DFT results

4H-SiC, P_{C} defect, 4H, C(k) site, q = +1, defect concentration 1×10²⁰ cm⁻³, free-carrier scattering neglected / HSE06 (partly with r2SCAN force constants) + T-matrix and Boltzmann transport (remark: the same calculation in r2SCAN missed its lab check on dopants that give free carriers; the defect's scattering is probably a little low) / mean phonon-defect scattering rate at 2 THz (force-constant perturbation only): 0.025 ns⁻¹ / mean phonon-defect scattering rate at 3 THz (force-constant perturbation only): 0.14 ns⁻¹ / mean phonon-defect scattering rate at 4 THz (force-constant perturbation only): 0.53 ns⁻¹ / mean phonon-defect scattering rate at 6 THz (force-constant perturbation only): 4.1 ns⁻¹ / mean phonon-defect scattering rate at 8 THz (force-constant perturbation only): 63 ns⁻¹ / mean phonon-defect scattering rate at 12 THz (force-constant perturbation only): 57 ns⁻¹
H-covered Si(001)-2×1, reaction Si2Cl6(g) + H* → SiCl3* + SiHCl3(g) (exchange with a surface group; the two bonds swap partners) at a surface Ge atom next to Si, 2.36 nm² cell / r2SCAN+rVV10 (remark: not checked against measurements) / reactant adsorption energy (negative if bound): -0.48 eV / net energy change from isolated reactants to isolated products: -0.64 eV / reaction energy from isolated reactants to adsorbed products (before desorption): -0.95 eV / energy cost of releasing the product molecule from the surface into the gas phase: 0.31 eV
a-SiO2 with a surface OH coverage of 4.1 per nm², reaction OctPO3H2 → C8H18O3P* + H* (by O-H scission, opening one of the surface's Si-O bonds; OctPO3H2 = octylphosphonic acid), surface cell area 2.90 nm², p = 10 Pa / transition-state theory on HSE06-D3(BJ)//r2SCAN+rVV10 (remark: r2SCAN+rVV10 missed its lab check on sticking probabilities; a lower path may exist; one patch of a glass that a learned potential made; the slab has a lower form) / Arrhenius activation energy referenced to the adsorbed state at 250 °C: 0.66 eV / base-10 logarithm of the unimolecular rate constant from the adsorbed state in s⁻¹ at 250 °C: 5.7 / log10 of the backward rate constant (s⁻¹) at 250 °C: 5.1 / lg(r_f / s⁻¹) per site, reverse reaction excluded, T = 250 °C: 4.2
splitting of Co(PF3)3* into Co(PF3)2* + PF3* on the mixed aluminum/cobalt-terminated CoAl(110) surface / rev-vdW-DF2 (remark: this method puts whole depositions too far uphill) / energy change of the surface reaction, each species adsorbed on its own: -0.65 eV
MoSi2(10-11) surface reaction SiCl3I* → SiCl3* + I* (hexagonal crystal structure, Si-terminated slab) / optB88-vdW//rev-vdW-DF2 (remark: not checked against measurements; the surface itself rearranges) / energy change of the surface reaction, each species adsorbed on its own: -1.04 eV
wurtzite-type AlN with lanthanum substituted on 8.33% of the cation sites, (0001) film, ε_xx = ε_yy = +3%, single SQS cell (Al44La4N48) / r2SCAN+rVV10 / cell volume normalised by the number of cation sites: 23.09 Å^3 / c-to-a ratio: 1.518 / u_avg (wurtzite internal parameter): 0.3919 / mean biaxial stress (tension positive): 10.7 GPa
monolayer WS2 on a polar monolayer of CuBiP2S6, 2×2 on 1×1 cells, the polar layer strained to fit, as the polar layer's dipole switches from away from WS2 to toward it / r2SCAN+rVV10 (remark: not checked against measurements) / ΔE per unit area: -1.36 meV/Å^2 / Δ[φ(vacuum above) − φ(vacuum below)]: 0.558 V / Δ[⟨φ⟩(WS2 atoms) − ⟨φ⟩(polar-layer atoms)]: 0.282 V
amorphous oxide with a metal composition of In:Ga:Zn = 2:1:3, O atom (bonded to 1 In and 3 Zn; 3.27 Å from the defect) at an O vacancy holding one H (charge -1; as H on metal; the missing O was bonded to 1 In and 2 Zn; nearest metals Zn at 1.9 Å, Zn at 2.2 Å, In at 2.4 Å, In at 2.8 Å and Zn at 3.1 Å) / r2SCAN meta-GGA (remark: not checked against measurements; a learned potential made the glass; it may ionize in a larger cell; metals trap two of the electrons, and in HSE06 such forms are almost never as stable as charge +1; without the cell's charged background, about 0.2 eV higher per unit of positive charge; with the core hole its sign may differ) / O 1s binding energy shift in the initial-state approximation, relative to the O mean in the pristine film: 0.09 eV / initial-state chemical shift of the O 1s XPS binding energy from the same atom's defect-free value: 0.10 eV